TaV (space group Pm-3m) by WC (remark: doubtful: it includes the strain energy of another functional's geometry) → alloy formation energy referenced to the Im-3m phases of vanadium and tantalum 28.85 meV atom⁻¹